gas-phase protolysis Ti(N(CH3)2)3Cp + HI → Ti(N(CH3)2)3I + CpH
functional: transition-state theory with Eckart tunneling on ωB97M-V//ωB97X-D3(BJ)
remark: this method missed its lab check on rates; a far lower saddle may exist
log10 of the rate constant in cm³ molecule⁻¹ s⁻¹ (100 °C, high-pressure limit): -28.5
log10 of the rate constant in cm³ molecule⁻¹ s⁻¹ (200 °C, high-pressure limit): -25.5
log10 of the rate constant in cm³ molecule⁻¹ s⁻¹ (300 °C, high-pressure limit): -23.5
log10 of the rate constant in cm³ molecule⁻¹ s⁻¹ (400 °C, high-pressure limit): -22.0

gas-phase reaction Al(CH3)I2 + HI → AlI3 + CH4
functional: transition-state theory with Eckart tunneling on PBE0-D3(BJ)//ωB97X-D3(BJ)
remark: the same calculation in ωB97M-V missed its lab check on rates
log10 of the rate constant in cm³ molecule⁻¹ s⁻¹ (100 °C, high-pressure limit): -15.2
log10 of the rate constant in cm³ molecule⁻¹ s⁻¹ (200 °C, high-pressure limit): -15.0
log10 of the rate constant in cm³ molecule⁻¹ s⁻¹ (300 °C, high-pressure limit): -14.8
log10 of the rate constant in cm³ molecule⁻¹ s⁻¹ (400 °C, high-pressure limit): -14.6

protonolysis reaction MoBr4 + CH3CH(CH3)OH → Mo(CH3CH(CH3)O)Br3 + HBr in the gas phase
functional: transition-state theory with Eckart tunneling on ωB97M-V//ωB97X-D3(BJ)
remark: this method missed its lab check on rates
log10 of the rate constant in cm³ molecule⁻¹ s⁻¹ (100 °C, high-pressure limit): -14.6
log10 of the rate constant in cm³ molecule⁻¹ s⁻¹ (200 °C, high-pressure limit): -14.6
log10 of the rate constant in cm³ molecule⁻¹ s⁻¹ (300 °C, high-pressure limit): -14.6
log10 of the rate constant in cm³ molecule⁻¹ s⁻¹ (400 °C, high-pressure limit): -14.6

gas-phase insertion Ti(CH3)2Cp2 + SiF2 → Ti(SiF2CH3)(CH3)Cp2
functional: transition-state theory with Eckart tunneling on PW6B95-D3(BJ)//ωB97X-D3(BJ)
remark: the same calculation in ωB97M-V missed its lab check on rates; may be far slower at low pressure
log10 of the rate constant in cm³ molecule⁻¹ s⁻¹ (100 °C, high-pressure limit): -14.5
log10 of the rate constant in cm³ molecule⁻¹ s⁻¹ (200 °C, high-pressure limit): -14.7
log10 of the rate constant in cm³ molecule⁻¹ s⁻¹ (300 °C, high-pressure limit): -14.8
log10 of the rate constant in cm³ molecule⁻¹ s⁻¹ (400 °C, high-pressure limit): -14.8